amorphous Si36N22C28H54 (SiCN:H, [H] = 39 at.%), reaction Si-H + HBr → Si-Br + H2 of one molecule with one Si-H bond, at one 1.5 Å bond picked as typical, with the attacked Si bonded to 1 H, 1 N and 2 C, and the leaving H to 1 Si, with the molecule beside it, before it reacts; r²SCAN+rVV10 (remark: the glass is a bond-switching model); distance of the departing hydrogen atom from the attacked silicon atom 1.50 angstrom; distance of the molecule's bromine atom from the attacked silicon atom 4.76 angstrom; Br–H distance (Br from the molecule, H the transferred atom) 1.46 angstrom; distance d between the departing hydrogen and the hydrogen being transferred 2.74 angstrom
elementary step CoCl2(ads) + H(ads) → CoCl(ads) + HCl(ads) on the Si-terminated (111) surface of CoSi2; optB88-vdW//rev-vdW-DF2 (remark: the same calculation in rev-vdW-DF2 missed its lab check; the saddle is only one stage's, and another may be higher; DFT didn't follow the whole path); reaction barrier referenced to the separately adsorbed reactants 1.04 eV